Simulation summary

Q: What does rev-vdW-DF2 with HSE06 band edges give for Li incorporated on the B sublattice in h-boron nitride (P63/mmc) (atoms exchanged with reservoirs of the pure elements) (remark: not converged with the cell's size; not checked against measurements)?
A: The formation energy for E_F in the middle of the band gap is 6.08 eV and the energetically most favorable charge state, Fermi level halfway between VBM and CBM is -1 e.

Q: What does HSE06 hybrid DFT give for Si incorporated on the P sublattice in B3 aluminum phosphide (atoms exchanged with reservoirs of the pure elements) (remark: not checked against measurements)?
A: The formation energy for E_F in the middle of the band gap is 2.75 eV, the energetically most favorable charge state, Fermi level halfway between VBM and CBM is -1 e, the defect formation energy at the valence band maximum (q = +1) is 2.94 eV, the defect formation energy at the valence band maximum (q = 0) is 3.15 eV and the defect formation energy at the valence band maximum (q = -1) is 3.90 eV.

Task: estimate the r²SCAN with HSE06 band edges result for Zn on Si's site in 4H-SiC (P63mc) (on the 2b site with 4 C neighbours at a mean 1.89 Å, with the pure elements as reservoirs) (remark: not checked against measurements).
Answer: formation energy for E_F in the middle of the band gap 3.92 eV and energetically most favorable charge state, Fermi level halfway between VBM and CBM -2 e

Q: What does HSE06 hybrid DFT give for the B interstitial in ordered Hf0.5Zr0.5O2 (P21) (atomically ordered alloy, each species in equilibrium with its pure elemental phase) (remark: a lower state may be missing; not checked against measurements)?
A: The formation energy for E_F in the middle of the band gap is 0.17 eV, the energetically most favorable charge state, Fermi level halfway between VBM and CBM is 3 e, the defect formation energy at the valence band maximum (q = +3) is -8.45 eV and the defect formation energy at the valence band maximum (q = -1) is 8.37 eV.